DFT results

| crystal | case | method | band composition (share of the assigned motion) [%] |
|---|---|---|---|
| α-cristobalite SiO2(101) slab bearing 4.9 single silanols (≡Si-OH) per square nanometer of surface | band of the bend of OH bonded to Hf and Si (mixed with the Si-O stretch of O bonded to Hf and Si; one mode per cell) at the reacting site before the step O-HfCl(OH)2* + H2O → O-Hf(OH)3* + HCl (earlier: HfCl4 binds at O-H and loses Cl as HCl, then H2O replaces the grafted group's Cl with OH, releasing HCl (twice)), 1.6 nm² cell | r2SCAN+rVV10 | 63 |